First-principles data

We ran PBEsol on Heusler AlCo2Ti (Fm-3m) (+1% uniaxial strain along [001]) and found that its total magnetic moment per atom is 0.24 μB/atom. As measured, unstrained AlCo2Ti (L2_1, Fm-3m) has a saturation moment per atom of 0.175 μB. We ran PBEsol on RbFeI3 (P63/mmc) (spins parallel) and found that its total magnetic moment per atom is 0.80 μB/atom. We ran MS-B86bl on Pt2UGe2 (P4/nmm) and found that its total magnetic moment per atom is 0.47 μB/atom. We ran Hartree-Fock on InGdCl6 (C2/c) and found that its total magnetic moment per atom is 0.88 μB/atom. We ran LDA on Er2CF2 (P-3m1) and found that its total magnetic moment per atom is 1.19 μB/atom. When hexagonal Mn3Ge (P63/mmc) is calculated with LDA+SOC, the total magnetic moment per atom is 1.43 μB/atom. Experiment gives Mn3Ge (D0_22, I4/mmm) a saturation moment per atom of 0.23 μB (298 K, composition Mn3.4Ge). When Fe2Sr2NaN3 (C2/c) (-3% uniaxial strain along [100]) is calculated with PBEsol, the total magnetic moment per atom is 0.00 μB/atom. We ran SCAN+rVV10 on PdMnSeS3 (Cm) and found that its total magnetic moment per atom is 0.49 μB/atom. We ran r2SCAN on Mn2LaSi2N (Cmmm) and found that its total magnetic moment per atom is 0.00 μB/atom. When ScMnCu2 (P4/mmm) is calculated with PBEsol+SOC, the total magnetic moment per atom is 0.54 μB/atom. When Ni2UGe2 (I4/mmm) (+3% biaxial strain in the (100) plane, other dimensions held) is calculated with SCAN+rVV10, the total magnetic moment per atom is 0.00 μB/atom. We ran PBEsol on PtNiPb2O6 (R3) and found that its total magnetic moment per atom is 0.12 μB/atom. We ran WC on LiPt2Mn (Fm-3m) (remark: not the ground state) and found that its total magnetic moment per atom is 1.05 μB/atom. We ran HSE06 on Ag2Co3Rh (Amm2) and found that its total magnetic moment per atom is 1.25 μB/atom. When Ni7Fe6Pt (P4/mmm) (at 4.5 GPa) is calculated with BEEF-vdW, the total magnetic moment per atom is 1.45 μB/atom. When RaCrS2 (P4/nmm) (spins alternating (100) planes) is calculated with LDA, the total magnetic moment per atom is 0.00 μB/atom. When ludlockite Fe4PbAs10O22 (-0.5% biaxial strain in the (001) plane) is calculated with HISS (remark: not the ground state), the total magnetic moment per atom is 0.54 μB/atom. When Ni3Co2 (Cmmm) (on the lattice of Rh3Co2) is calculated with r2SCAN, the total magnetic moment per atom is 1.26 μB/atom. We ran TM on Ir2FeMo (Pmmm) (on the lattice of CrFeIr2) and found that its total magnetic moment per atom is 0.58 μB/atom. We ran PBEsol+SOC on Cu3SrO4 (Cmmm) and found that its total magnetic moment per atom is 0.06 μB/atom. When RhFeBaO6 (P312) is calculated with r2SCAN, the total magnetic moment per atom is 0.56 μB/atom. When Fe3HoB2 (P6/mmm) is calculated with HSE06 (remark: doubtful: a reported test of magnetic order or of stability may not show what is said of it), the total magnetic moment per atom is 1.69 μB/atom. We ran r2SCAN on Ga4Co2Fe (I4/mmm) (+2.4% biaxial strain in the (001) plane, other dimensions held) (remark: doubtful) and found that its total magnetic moment per atom is 0.03 μB/atom. We ran r2SCAN on Cr2TiTe2Se2 (Cm) and found that its total magnetic moment per atom is 1.13 μB/atom.